Simulation summary

## Mg3ZrIr4 [P4/mmm]
r2SCAN results
formation energy per atom: -0.61 eV/atom

## AgSCl5 [Imma, No. 74]
r2SCAN+rVV10 results
mean Ag Bader volume: 18.8 Å3
mean S Bader volume: 18.4 Å3
mean Cl Bader volume: 29.1 Å3

## Y2Pt3ZnSi4 [P-4m2, No. 115]
r2SCAN results
remark: metallic, and in good metals electrons carry most of the heat
ratio of bulk to shear moduli (K/G): 2.75
compressional wave velocity: 4.96 km/s
transverse acoustic velocity: 2.46 km/s
average acoustic velocity: 2.76 km/s
T_D: 319 K
minimum lattice thermal conductivity: 0.83 W/mK

## MnGeO4 [I41md]
HSE06 results
calculated E_g^dir: 2.72 eV